When Ta2VMn3 intermetallic (No. 123) is calculated with DFT (r2SCAN), the density of states at the Fermi level is 0.24 per eV per atom.

When Pr4O4S3 (No. 38) is calculated with DFT (r2SCAN), the hole effective mass along the b axis is 0.62 m_e, the hole effective mass along the c axis is 3.1 m_e and the mh* along a is 3.2 m_e.

We ran DFT (r2SCAN) on KClO3 (Pnma) and found that its splitting of the top two valence bands is 0.00 eV.

We ran r2SCAN+rVV10 on Cu2GeTe3 (No. 44) and found that its 3d orbital population per Cu atom (occupied states) is 9.8, its copper 3d band centre (filled states only, Fermi level at zero) is -2.72 eV, its 4s orbital population per Ge atom (occupied states) is 1.5, its germanium 4s band centre (filled states only, Fermi level at zero) is -9.58 eV, its 4p orbital population per Ge atom (occupied states) is 2.4 and its 5s orbital population per Te atom (occupied states) is 1.8.

When C16H40Br6Mg4O5 (No. 82) is calculated with r2SCAN+rVV10, the closest H–C contact distance is 1.09 Å, the closest C–O contact distance is 1.45 Å, the closest Mg–O contact distance is 1.96 Å and the closest Mg–Br contact distance is 2.59 Å.

We ran r2SCAN+SOC on SnSO4 (No. 14) and found that its valence-band spin-splitting energy is 0.00 meV, its valence-band spin-splitting coefficient α is 0.00 eV Å, its magnitude of the conduction-band spin splitting is 0.00 meV and its k-linear conduction-band spin-splitting coefficient is 0.00 eV Å.

When C17H10N4O5 (No. 15) is calculated with r2SCAN+rVV10 shifted to the HSE06 gap, the n (λ = 589 nm, E at 22° to a) is 1.70, the refractive index at 589 nm at 42° to the c axis is 2.26 and the refractive index at 589 nm for light polarized along b is 2.27.

When BaZnBe2(BO3)2F2 (No. 147) is calculated with GW (G0W0 from r2SCAN), the theoretical VBM–CBM gap is 8.58 eV.

We ran r2SCAN+rVV10 on Rb2PaU2Se6 (C2/m) and found that its average QTAIM atomic volume of Rb is 29.5 Å^3, its average QTAIM atomic volume of Pa is 21.8 Å^3, its average QTAIM atomic volume of U is 22.5 Å^3 and its average QTAIM atomic volume of Se is 38.8 Å^3.

We ran DFT (r2SCAN) on AgCuF4 (C2/c) and found that its energy above hull (E_hull) is 76 meV atom⁻¹, its cohesion energy is 3.23 eV per atom and its calculated density is 5.44 g cm⁻³.

When SrCa6Ag2 intermetallic (No. 12) is calculated with DFT (r2SCAN), the optical absorption per unit volume of a small spherical particle in water between 400 and 700 nm is 76 μm²/μm³ and the optical absorption per unit volume of a small spherical particle in water between 700 and 1350 nm is 5.3 μm²/μm³.

We ran hybrid DFT (HSE06) on the lithium barium gallium fluoride LiBaGaF6 (No. 149) and found that its theoretical minimum vertical gap between the valence and conduction bands is 8.76 eV and its theoretical band gap including spin-orbit coupling is 8.66 eV.

We ran r2SCAN+rVV10 on La8Sb3Te4Se (No. 166) and found that its bare intraband plasma frequency ħω_p is 3.33 eV, its lowest of the three principal unscreened plasma energies is 3.19 eV, its lowest plasmon energy ħω_pl is 1.38 eV, its width of the transparency window above the plasmon is 0.00 eV, its percentage of solar radiation absorbed by an opaque slab is 60 % and its daylight transmittance of a 10 nm film is 58 %.

We ran DFT (r2SCAN) on TlInO3 (R-3) and found that its closest In–O contact distance is 2.14 Å and its closest Tl–O contact distance is 2.20 Å.

We ran DFT (r2SCAN) on CsCO2F (No. 11) and found that its energy above hull (E_hull) is 2 meV atom⁻¹, its cohesion energy is 4.93 eV per atom and its calculated density is 2.99 g cm⁻³.

When the potassium barium neptunium fluoride K2BaNpF8 (No. 119) is calculated with r2SCAN+U, the EFG tensor eigenvalue Vzz for Ba is -4.54 ×10²¹ V/m², the Ba-site field-gradient asymmetry parameter is 0.00, the abs(CQ) for Ba is 25.9 MHz, the highest nuclear quadrupole resonance frequency of barium is 13.0 MHz, the EFG tensor eigenvalue Vzz for F is 4.35 ×10²¹ V/m² and the F-site field-gradient asymmetry parameter is 0.05.